Simulation summary

- Mg2Ni3Si (space group R-3m): PBEsol ρ(300 K) 14 μΩ-cm
- tetragonal Mg₂Pd (space group I4/mmm): r²SCAN ρ(300 K) 5 μΩ-cm
- orthorhombic TiGe (space group Pnma): PBEsol ρ(300 K) 27 μΩ-cm [observed: resistivity 152.2 μΩ cm (298 K)]
- RaRu2P2 (space group I4/mmm): PBEsol ρ(300 K) 21 μΩ-cm
- delta′-Ti₂N: r²SCAN ρ(300 K) 38 μΩ-cm
- orthorhombic Ca₃Al₂Ge₂ (space group Immm): PBEsol ρ(300 K) 42 μΩ-cm
- Nb2ZnC (space group P63/mmc): PBEsol ρ(300 K) 51 μΩ-cm
- hexagonal TiSb (space group P6/mmm): r²SCAN ρ(300 K) 38 μΩ-cm
- tetragonal HfAg (space group P4/nmm): r²SCAN ρ(300 K) 17 μΩ-cm
- tetragonal ordered PdCd₀.₅Zn₀.₅ (space group P4/mmm): PBEsol ρ(300 K) 5 μΩ-cm
- shandite-type Pd₃Pb₂S₂: PBEsol ρ(300 K) 88 μΩ-cm
- hexagonal V₃MoP₄ (space group P-6m2): PBEsol ρ(300 K) 24 μΩ-cm
- cubic Cu₃TiTe₄ (space group P-43m): r²SCAN ρ(300 K) 126 μΩ-cm
- hexagonal Zr₆PdBi₂ (space group P-62m): r²SCAN ρ(300 K) 52 μΩ-cm
- tetragonal YRu₂Si₂ (space group I4/mmm): PBEsol ρ(300 K) 15 μΩ-cm
- tetragonal LaPd₂P₂ (space group I4/mmm): r²SCAN ρ(300 K) 29 μΩ-cm
- ScCuSn (space group P63mc): PBEsol ρ(300 K) 19 μΩ-cm
- tetragonal CsCo₂As₂ (space group I4/mmm): r²SCAN ρ(300 K) 22 μΩ-cm
- rhombohedral ordered PaAs₀.₅P₀.₅ (space group R-3m): PBEsol ρ(300 K) 12 μΩ-cm
- Zr₂TlN MAX phase: r²SCAN ρ(300 K) 43 μΩ-cm
- cubic LiBi₂ (space group Fm-3m): PBEsol ρ(300 K) 15 μΩ-cm
- tetragonal MgZr₂ON₂ (space group I4/mmm): PBEsol ρ(300 K) 17 μΩ-cm
- 1H-CaAlSi: r²SCAN ρ(300 K) 47 μΩ-cm
- tetragonal KCu₁₀Se₂ (space group P4/mmm): r²SCAN ρ(300 K) 18 μΩ-cm